First-principles data

Within HSE, a near-interface Ga vacancy, HfO2 on (0001) GaN (6.1 Å deep in GaN from interface 1, the Ga-polar (0001) face of GaN in contact with HfO2, 4-fold N coordinated) (remark: one site in one model; the defect moves or rebonds away from this site; a broken-symmetry spin state; this method missed its lab check) is found to have an effective correlation energy U (charge +2) of 0.11 eV and an effective correlation energy U (charge +1) of -0.64 eV.
The band of the C-C stretch of CH bonded to two C and Hf (mixed with the bend of CH bonded to two C and Hf; 2 modes per cell) at the reacting site after the step O-H* + HfCp(NMe2)3 → O-Hf(C5H5)(NMe2)2* + HNMe2 on α-cristobalite SiO2(101) with 4.9 single silanols per nm² (1.6 nm² cell) was studied in rev-vdW-DF2 (remark: not checked against measurements; the product may have lower forms), where its infrared intensity (per cell, field normal to the surface) equals 0.0 km/mol.